First-principles data

Within SCAN, SnRuTaLi (F-43m) is found to have a formation energy of -0.46 eV/atom.